Calculated properties

r2SCAN+rVV10, from the optical spectrum predicts that bismuth antimonide [R-3m, rhombohedral] has a plasma energy of the free electrons of 2.10 eV. r2SCAN, from the optical spectrum gives Ca₄ZrN₃ [P2₁/m, monoclinic] (wavelength: 633, thickness: 10) a plasma energy of the free electrons of 1.86 eV. r2SCAN, from the optical spectrum gives Al2WCN2 [R3m] a plasma energy of the free electrons of 2.33 eV. r2SCAN, from the optical spectrum predicts that Pd₂PtAl₆ [Immm, orthorhombic] has a plasma energy of the free electrons of 7.40 eV. PBEsol, from the optical spectrum gives SrPd₂Al₂ [I4/mmm, tetragonal] (wavelength: 633, thickness: 10) a plasma energy of the free electrons of 5.61 eV. r2SCAN, from the optical spectrum predicts that purple plague (gold dialuminide) has a plasma energy of the free electrons of 7.72 eV. r2SCAN, from the optical spectrum gives PtCu3Ga4Al4 [P-43m] a plasma energy of the free electrons of 7.31 eV. r2SCAN, from the optical spectrum gives LiTi₆N₇ [R-3, rhombohedral] a plasma energy of the free electrons of 4.63 eV. r2SCAN+D4, from the optical spectrum gives AuSbTe4 [P-3m1] (wavelength: 633, thickness: 10) a plasma energy of the free electrons of 4.30 eV. PBEsol, from the optical spectrum gives NaSc₂ZrO₂N₂ [R-3m, rhombohedral] (wavelength: 633, thickness: 10) a plasma energy of the free electrons of 3.67 eV. r2SCAN, from the optical spectrum gives MgSc₃Zr₂N₆ [C2/m, monoclinic] a plasma energy of the free electrons of 4.08 eV. r2SCAN, from the optical spectrum predicts that Sc3S4 [C2/m] has a plasma energy of the free electrons of 2.17 eV. r2SCAN, from the optical spectrum predicts that Sc₅Zr₂TiN₈ [R-3m, rhombohedral] has a plasma energy of the free electrons of 4.69 eV. r2SCAN+rVV10, from the optical spectrum gives Tm₃As₂S₃ [I4/mmm, tetragonal] a plasma energy of the free electrons of 5.38 eV. r2SCAN, from the optical spectrum gives MgGe [P4/mmm, tetragonal] a plasma energy of the free electrons of 10.13 eV. r2SCAN+rVV10, from the optical spectrum gives LiTe₃ [Im-3m, cubic] (wavelength: 633, thickness: 10) a plasma energy of the free electrons of 7.08 eV. r2SCAN, from the optical spectrum predicts that Ca₂SmRh [P3m1, trigonal] has a plasma energy of the free electrons of 2.27 eV. r2SCAN, from the optical spectrum gives CaLa₂Bi₂HfO₄ [Amm2, orthorhombic] a plasma energy of the free electrons of 4.41 eV. r2SCAN, from the optical spectrum gives Ba₃C₆NF₂ [R3m, rhombohedral] a plasma energy of the free electrons of 3.00 eV. r2SCAN+rVV10, from the optical spectrum gives K₂In₂BiAs [P4/nmm, tetragonal] a plasma energy of the free electrons of 4.05 eV. r2SCAN, from the optical spectrum gives Sc4HfTiN6 [C2/m] a plasma energy of the free electrons of 5.10 eV. r2SCAN, from the optical spectrum gives V3OsN [Pm-3m] a plasma energy of the free electrons of 3.98 eV. r2SCAN, from the optical spectrum gives CuPdAl₂O₄ [R-3m, rhombohedral] a plasma energy of the free electrons of 2.84 eV. r2SCAN, from the optical spectrum predicts that MgPd₅S [P4/mmm, tetragonal] has a plasma energy of the free electrons of 3.23 eV.